DFT results

- C18H18O4S2 (space group C2, No. 5): r2SCAN + SOC spin-orbit-induced spin splitting in the valence band 0.00 meV, SOC-induced conduction-band spin splitting 0.00 meV
- Ag2 Ba1 Ge1 S2 Se2 (space group C2, No. 5): r2SCAN + SOC spin-orbit-induced spin splitting in the valence band 0.00 meV, SOC-induced conduction-band spin splitting 0.00 meV, spin-splitting coefficient αCB 0.06 eV Å
- Hg1 La2 O4 (space group C2/m, No. 12): r2SCAN + SOC spin-orbit-induced spin splitting in the valence band 0.00 meV, spin-splitting parameter α of the valence band 0.00 eV Å, SOC-induced conduction-band spin splitting 0.00 meV, spin-splitting coefficient αCB 0.00 eV Å
- Rb3Bi2Br3Cl6 (space group P321): r2SCAN + SOC spin-orbit-induced spin splitting in the valence band 0.00 meV, spin-splitting parameter α of the valence band 0.08 eV Å, SOC-induced conduction-band spin splitting 17 meV, spin-splitting coefficient αCB 0.30 eV Å
- Be2 Li2 S3 (space group C2/c, No. 15): r2SCAN + SOC spin-orbit-induced spin splitting in the valence band 0.00 meV, spin-splitting parameter α of the valence band 0.00 eV Å, SOC-induced conduction-band spin splitting 0.00 meV, spin-splitting coefficient αCB 0.00 eV Å
- C13H9N3O (space group Cc, No. 9): r2SCAN + SOC spin-orbit-induced spin splitting in the valence band 1 meV, SOC-induced conduction-band spin splitting 0.00 meV
- Li8 O6 Pb1 (space group R-3, No. 148): r2SCAN + SOC spin-orbit-induced spin splitting in the valence band 0.00 meV, spin-splitting parameter α of the valence band 0.00 eV Å, SOC-induced conduction-band spin splitting 0.00 meV, spin-splitting coefficient αCB 0.00 eV Å
- Ba3 Bi2 O1 (space group Pbam, No. 55): r2SCAN + SOC spin-orbit-induced spin splitting in the valence band 0.00 meV, spin-splitting parameter α of the valence band 0.00 eV Å, SOC-induced conduction-band spin splitting 0.00 meV, spin-splitting coefficient αCB 0.00 eV Å
- Ag2 Ca1 F8 Zr1 (space group I-4, No. 82): r2SCAN + SOC spin-orbit-induced spin splitting in the valence band 0.00 meV, SOC-induced conduction-band spin splitting 0.00 meV
- Ag5 Au1 F8 (space group I-4, No. 82): r2SCAN + SOC spin-orbit-induced spin splitting in the valence band 13 meV, spin-splitting parameter α of the valence band 0.09 eV Å, SOC-induced conduction-band spin splitting 0.00 meV
- NaAg2InF6 (space group P21/c): r2SCAN + SOC spin-orbit-induced spin splitting in the valence band 0.00 meV, spin-splitting parameter α of the valence band 0.00 eV Å, SOC-induced conduction-band spin splitting 0.00 meV, spin-splitting coefficient αCB 0.00 eV Å
- F1 In1 O3 Te1 (space group P21/c, No. 14): r2SCAN + SOC spin-orbit-induced spin splitting in the valence band 0.00 meV, spin-splitting parameter α of the valence band 0.00 eV Å, SOC-induced conduction-band spin splitting 0.00 meV, spin-splitting coefficient αCB 0.00 eV Å